First-principles data

Mg2Y3 (P4/mmm) by PET-MAD-S 1.6 (machine-learned potential) → wavenumber of the lowest-lying optical phonon at the Brillouin zone centre (negative if imaginary) 52.21 cm⁻¹
KHI2 (R-3m) by HISS → wavenumber of the lowest-lying optical phonon at the Brillouin zone centre (negative if imaginary) -91.88 cm⁻¹
BaNiF6 (R-3m), +4.5% biaxial strain in the (0001) plane, other dimensions held by HSE06 hybrid DFT (remark: doubtful) → conduction-band effective mass 2.38 mₑ
GdCoPbSi2 (Aem2), at 5 GPa by DFT (PBEsol) → unit-cell edge length a 6.161 Å, b 6.011 Å, c-axis length 9.558 Å, ρ 8.999 g/cm3, ⟨d_NN⟩ 2.377 Å, minimum distance from Gd to its nearest neighbors 2.866 Å
MgCdHg2Se4 (P-1), +1.2% biaxial strain in the (010) plane by HSE06 hybrid DFT → calculated minimum vertical band gap 2.096 eV
CoNiAlSi2 (Cm) by HSE12s → calculated VBM–CBM gap 0.00 eV
laitakarite (Bi4Se3) (R-3m), +1.2% uniaxial strain along [0001] by r2SCAN+D3(BJ) → ΔE vs. the undeformed cell 0.332 meV/atom, uniaxial stress σ (positive in tension) 0.284 GPa
SrYFe2O5 (P4/mmm) by r2SCAN meta-GGA → E_f -2.51 eV/atom
Mo3Mg (Pm-3n), on the lattice of Mo3Zn by DFT (PBEsol) → calculated VBM–CBM gap 0.00 eV
C16H11N3 (P-1) by HSE06+D3 → unit-cell edge length a 8.490 Å, b 8.691 Å, c-axis length 8.940 Å, ρ 1.386 g/cm3, ⟨d_NN⟩ 1.159 Å, minimum distance from H to its nearest neighbors 1.079 Å
Co2NiAl (P4/mmm) by HSE06 hybrid DFT (remark: doubtful: it relaxed to a cell whose proportions differ from the given one's by over 8%) → electronic density of states near the Fermi level (within about 0.2 eV) 0.266 states/eV per atom, spin polarisation in the vicinity of the Fermi level 9.64 %, largest local spin magnetic moment μ_spin 1.974 μ_B
In2S3 (Cc) by PBEsol+D3 → conduction-band effective mass 0.22 mₑ